DFT results

When orthorhombic lutetium copper oxide (LuCuO3) (space group No. 62) is calculated with r2SCAN+U, the E_form is -2.25 eV/atom.

When triclinic magnesium vanadium oxide (Mg8V5O16) (space group No. 1) is calculated with r2SCAN+U, the theoretical Kane energy at the minimum direct band gap is 0.01 eV, the theoretical blueshift of the optical absorption onset from the electronic band gap is 0.00 eV, the Δn(589 nm) is 0.122 and the index of refraction at 589 nm is 1.99.

When trigonal barium magnesium phosphide (BaMg2P2) (space group No. 164) (temperature: 300) is calculated with Boltzmann equation in PBEsol, the directionally averaged lattice thermal conductivity κ_l at 300 K from the phonon BTE with PBEsol force constants is 5.76 W/(m·K), the lowest directional κ_L at 300 K from the PBEsol phonon Boltzmann transport equation is 4.85 W/(m·K), the κ_L,max/κ_L,min at 300 K from the PBEsol phonon BTE is 1.28, the average phonon linewidth-to-frequency ratio at 300 K from the Boltzmann transport equation with PBEsol is 1.34 % and the fraction of lattice thermal conductivity due to wave-like tunneling at 300 K from the Boltzmann transport equation with PBEsol is 1.39 %.

We ran r2SCAN+rVV10, from the optical spectrum on Dy3Cd8 (space group R-3m) and found that its intraband plasma frequency is 2.90 eV.

We ran r2SCAN with the coupling to phonons on rock-salt YSe (space group No. 225) and found that its γ (r2SCAN) is 4.60 mJ/(mol K²).

We ran r2SCAN meta-GGA on BaPtGe3 (space group I4mm) and found that its volumetric mass density is 8.44 g/cm3, its energy relative to competing phases is -60 meV per atom, its cohesive energy is 4.55 eV/atom and its total density of states (TDOS) at E_F is 0.31 per eV per atom.

We ran r2SCAN meta-GGA on the (110) surface of tetragonal Hf3Ir intermetallic (space group No. 121) and found that its WF is 3.74 eV.

We ran derived from AMSET without the carriers' screening of phonons (r2SCAN's bands fitted to HSE06's, with spin-orbit coupling), and from the phonons' Boltzmann equation (r2SCAN+rVV10) on monoclinic CuAlTeS (space group No. 9) and found that its figure of merit zT at 600 K and optimal electron doping, with κ_l scaled from its 300 K value is 0.387.

We ran r2SCAN meta-GGA on the (210) surface of cubic copper indium aluminum sulfide (CuInAl4S8) (space group No. 216) and found that its surface formation energy is 0.56 J/m².

When monoclinic manganese oxide (Mn5O8) (space group No. 12) is calculated with r2SCAN+U, the proportion of the positive part of the thermal expansion coefficient α at 300 K cancelled by phonons with Grüneisen parameter γ < 0, from r2SCAN with a Hubbard U correction is 0.00 %, the α_V/3 (r2SCAN+U, full QHA, 300 K) is 7.3 ppm/°C and the adiabatic-to-isothermal elastic relaxation strength at 300 K calculated with r2SCAN+U is 7.04 parts per thousand.

We ran r2SCAN meta-GGA on hexagonal hafnium zirconium nitride (Hf2ZrN) (space group No. 194) and found that its magnetization M is 0.00 Bohr magnetons per atom.

We ran r2SCAN meta-GGA on orthorhombic platinum silicide (PtSi) (space group No. 19) and found that its magnetization M is 0.00 Bohr magnetons per atom.

We ran r2SCAN+rVV10 on In8SbAs7 (space group F-43m) and found that its G-modulus is 27 GPa and its modulus of elasticity is 71 GPa.

When Y2Cr2O7 (space group I41/a) is calculated with r2SCAN+U, with HSE06's ε∞, the highest zone-centre phonon wavenumber with the longitudinal-optical (LO) correction is 748 cm-1 and the maximum principal refractive index n_max is 2.43.

We ran r2SCAN meta-GGA on monoclinic hafnium zirconium nitride (Hf3ZrN2) (space group No. 12) and found that its average volume per atom is 15.7 Å³/atom.

We ran HSEsol on monoclinic Zn2Si2AsP3 (space group No. 5) and found that its high-frequency dielectric constant is 9.32, its minimum optical phonon frequency at q = 0 is 98 cm-1 and its highest zone-centre phonon wavenumber with the longitudinal-optical (LO) correction is 525 cm-1.